DFT results

## ε-Ag3Sn (Pmmn)
DFT (r2SCAN) results
Ag-projected ⟨ωph⟩: 88 cm^-1
Sn-projected ⟨ωph⟩: 99 cm^-1

## SrGa2S4 (I422), at 300 K
DFT (r2SCAN) results
median heat-carrier speed in the least thermally conductive direction: 1.6 km s⁻¹
median lifetime of phonons carrying heat along the worst-conducting direction: 9.5 ps

## Rb2LiVS4 (Fddd)
r²SCAN+rVV10 results
remark: without LO-TO splitting
maximum zone-center phonon frequency (no LO-TO splitting): 526 cm^-1

## SrMgAsF (P4/nmm)
DFT (r2SCAN) results
rms displacement of Sr along c at 298 K: 0.104 angstrom
rms displacement of Sr perpendicular to c at 298 K: 0.099 angstrom
rms displacement of Mg along c at 298 K: 0.110 angstrom
rms displacement of Mg perpendicular to c at 298 K: 0.088 angstrom
rms displacement of As along c at 298 K: 0.095 angstrom
rms displacement of As perpendicular to c at 298 K: 0.089 angstrom

## CdInSbSe (R3m), evaluated at temperature T = 600 K
r²SCAN+rVV10 results
κL along a in a single 100 nm grain: 1.6 W/(m·K)
lattice contribution to the thermal conductivity along b within one grain of size 100 nm: 1.6 W/(m·K)
lattice thermal conductivity along the c axis within a single 100 nm grain: 1.4 W/(m·K)

## CaY2O4 (Fd-3m)
DFT (r2SCAN) results
Ca-projected ⟨ωph⟩: 220 cm^-1
Y-projected ⟨ωph⟩: 197 cm^-1
O-projected ⟨ωph⟩: 386 cm^-1

## BiB2O4F (P32)
DFT (r2SCAN) results
Bi-projected ⟨ωph⟩: 107 cm^-1
B-projected ⟨ωph⟩: 847 cm^-1
O-projected ⟨ωph⟩: 552 cm^-1
F-projected ⟨ωph⟩: 325 cm^-1

## Ni3VO4(AsO4) (C2/m)
hybrid DFT (HSE06) results
clamped-ion dielectric permittivity ε(∞): 4.27
refr. index: 2.07
double refraction: 0.029
optical reflectivity at photon energies below Eg: 0.121
high-frequency polarizability α∞: 17.2 Å³ per formula unit

## Ba2AuInO4 (P4/mmm), holes
HSE06 with spin–orbit coupling results
S (600 K, doping 1e+18 cm⁻³): 574 μV K⁻¹
S (600 K, doping 1e+19 cm⁻³): 377 μV K⁻¹
S (600 K, doping 1e+20 cm⁻³): 192 μV K⁻¹
S (600 K, doping 1e+21 cm⁻³): 103 μV K⁻¹

## chondrodite Mg5Si2O8F2, evaluated at temperature T = 300 K
DFT (r2SCAN) results
wavenumber below which modes carry 50% of the heat in a polycrystal with 100 nm grains: 117 cm^-1
wavenumber below which modes carry 90% of the heat in a polycrystal with 100 nm grains: 244 cm^-1

## Al2Se5 (C2/m), holes
r²SCAN with spin–orbit coupling results
max. power factor/τ (T = 300 K): 9.6 ×10¹⁰ W/(m K² s)
max. power factor/τ (T = 600 K): 22 ×10¹⁰ W/(m K² s)
max. power factor/τ (T = 900 K): 34 ×10¹⁰ W/(m K² s)

## Y2ScIn3Te6 (C2/m), holes
HSE06 with spin–orbit coupling results
S (300 K, doping 1e+18 cm⁻³): 9 μV K⁻¹
S (300 K, doping 1e+19 cm⁻³): 63 μV K⁻¹
S (300 K, doping 1e+20 cm⁻³): 24 μV K⁻¹

## In2Ga3As3S3 (Pmm2)
r²SCAN with spin–orbit coupling results
intrinsic thermopower at 900 K: -555 μV K⁻¹

## Mg3Ni2Ga (Fd-3m)
DFT (r2SCAN) results
vibrational free energy at 50 K: 37 meV atom⁻¹
vibrational free energy at 100 K: 34 meV atom⁻¹
vibrational free energy at 200 K: 20 meV atom⁻¹
vibrational free energy at 298 K: -5 meV atom⁻¹
vibrational free energy at 600 K: -123 meV atom⁻¹
vibrational free energy at 1000 K: -338 meV atom⁻¹

## LaYCu2O2Te2 (P4mm)
DFT (r2SCAN) results
powder d_eff: 5.75 pm/V
largest nonlinear optical coefficient d with fundamental and second harmonic polarised in the same direction: 6.25 pm/V
Miller's rule coefficient Δ: 0.016 pm/V

## α-YSF (P4/nmm), evaluated at temperature T = 300 K
DFT (r2SCAN) results
third-order force as a percentage of the second-order force for classical thermal displacements: 14
% of heat-carrying phonon scattering from 4ph processes: 6
100 × κC/(κP + κC): 5

## Cd2SeS (P3m1)
r²SCAN and r²SCAN+rVV10 results
remark: signs depend on the cell's orientation
ionic contribution to the electro-optic coefficient r33: 1.03 pm/V
ionic contribution to the electro-optic coefficient r13: -0.58 pm/V
ionic contribution to the electro-optic coefficient r51: -0.52 pm/V
ionic contribution to the electro-optic coefficient r22: -0.08 pm/V

## Zr(PO4)F (C2/c), evaluated at temperature T = 300 K
DFT (r2SCAN) results
lattice thermal conductivity: 4.8 W/(m·K)
phonon thermal conductivity of the isotopically pure crystal: 4.8 W/(m·K)
lattice contribution to the thermal conductivity with 100 nm grains: 3.6 W/(m·K)
lattice component of thermal diffusivity: 2.3 mm²/s
CV: 2.05 MJ/(m³ K)
anharmonic phonon linewidth as a percentage of phonon frequency (weighted by heat capacity): 2.3

## Rb2SiAs2 (Ibam), electrons
r²SCAN with spin–orbit coupling results
max. power factor/τ (T = 300 K): 16 ×10¹⁰ W/(m K² s)
max. power factor/τ (T = 600 K): 37 ×10¹⁰ W/(m K² s)
max. power factor/τ (T = 900 K): 53 ×10¹⁰ W/(m K² s)

## Ge2SeS3 (Cm), electrons
r²SCAN with spin–orbit coupling results
maximum PF/τ at 600 K with a Seebeck coefficient of at least 100 μV/K in magnitude: 8.6 ×10¹⁰ W/(m K² s)
maximum PF/τ at 900 K with a Seebeck coefficient of at least 100 μV/K in magnitude: 19 ×10¹⁰ W/(m K² s)

## Sr3MgIrO6 (R-3c)
DFT (r2SCAN) results
remark: without LO-TO splitting
maximum zone-center phonon frequency (no LO-TO splitting): 660 cm^-1

## YHfPd4Al2 (P-6m2)
PBEsol with spin–orbit coupling results
phonon energy ħω below which 50% of the resistivity ρ(77 K) arises: 13 meV

## Ba2SeS (R-3m), evaluated at temperature T = 300 K
r²SCAN+rVV10 results
third-order force as a percentage of the second-order force for classical thermal displacements: 19
% of heat-carrying phonon scattering from 4ph processes: 9
100 × κC/(κP + κC): 1

## K6Fe2O5 (Cm)
r²SCAN+U results
calculated band gap of the nonpolar reference structure: 2.26 eV